Simulation summary

* NaAuI3 (C2/m), (010) surface, 8.1 Å film: hybrid DFT (HSE06) electron affinity 5.12 eV
* Mo2SeTe3 (Cm), sheet, 3 layers: hybrid DFT (HSE06) (remark: doubtful) electron affinity 4.45 eV
* AlGa2Mn3 (Cmmm, No. 65), (1 0 0) surface plane, d_slab = 3.8 Å: DFT (PBEsol) work function 4.61 eV
* NiTlO3 (Pnma, No. 62), (0 0 1) surface plane, d_slab = 7.8 Å: DFT (r2SCAN) net magnetic moment 0.20 μB/atom
* AlPt2Mn (P4/mmm, No. 123), (1 1 0) surface plane, d_slab = 4.0 Å: hybrid DFT (HSE06) (remark: not the ground state) work function 4.63 eV
* Mg2CuGa8 (Cmmm): DFT (PBEsol) density of states within about 0.4 eV of the Fermi level 0.354 states/eV per atom
* WNb4Si3 (I4/mcm, No. 140), (1 0 1) surface plane, d_slab = 4.5 Å: DFT (PBEsol) surface energy 2.53 J/m2
* RuTa2 (I4/mmm, No. 139), (0 0 1) surface plane, d_slab = 19.3 Å: DFT (PBEsol) density of states within about 0.2 eV of the Fermi level 1.083 states/eV per atom
* AgZn8Se9 (P1, No. 1), short dopant–dopant distance: DFT (r2SCAN) interaction energy of the pair (negative for attraction) -0.221 eV
* Hg2SnGeAs4 (I-4): DFT (r2SCAN) computed gap between filled and empty levels 0.021 eV
* CoCrS2Br2 (P21/m), sheet, 1 layer: rev-vdW-DF2 formation energy -0.69 eV/atom
* Ga6InP7 (R3m, No. 160), substitutional lead on the gallium site (site 1 of 6), on 1 of 18 sublattice sites: DFT (r2SCAN) lattice constant a 3.927 Å, lattice constant c 67.55 Å, mean distance from the doped site to its 4 nearest neighbours 2.667 Å, change in volume per atom 2.289 %